DFT results

According to HSEsol, the (010) Cd3Hg2Se2Te3 surface (space group Cm, #8) (thickness t = 6.7 Å) has a VBM depth below vacuum of 5.77 eV.

According to hybrid DFT (HSE06), the (11-20) CuBiS2 surface (space group R-3m, #166) (thickness t = 8.3 Å) has a VBM depth below vacuum of 5.65 eV.